Computed values

[r2SCAN+D3(BJ)-ATM] HfZrS4 (P2/m), sheet, 2 layers: calculated band-gap energy = 1.48 eV
[DFT-PBEsol] TlLi₃TeSe₂ (P4/mmm): calculated band-gap energy = 0.00 eV
[DFT-r2SCAN] CrCl₃, ultrathin sheet: calculated band-gap energy = 2.51 eV
[DFT-PBEsol] W3Mo2Si10 (C2/m): calculated band-gap energy = 0.00 eV
[vdW-DF-C09] Ga₂Pt₅Pd (I4/mmm): calculated band-gap energy = 0.00 eV
[DFT-HSE06] Al3PAs2 (I-4m2): calculated band-gap energy = 2.14 eV
[HSE06@PBE] monoclinic HfO2 (P21/c), (001) surface, 5.2 Å film: calculated band-gap energy = 6.03 eV [expt.: bulk HfO2 (monoclinic, P21/c): band gap 5.8 eV]
[HSEsol] BaSrCeSnO6 (Pmmm): calculated band-gap energy = 4.40 eV
[DFT-PBEsol] SrMgO2 (Pnma), (001) surface, 5.4 Å film: calculated band-gap energy = 2.69 eV
[HSE06@PBE] ZnSiN₂ (R3̄m): calculated band-gap energy = 3.64 eV
[HSE06@PBE] Ga₄In₂P₂Sb₃As (P1): calculated band-gap energy = 0.69 eV
[RPBE] ordered Mg₀.₅Cd₀.₅O (P4̄m2): calculated band-gap energy = 1.12 eV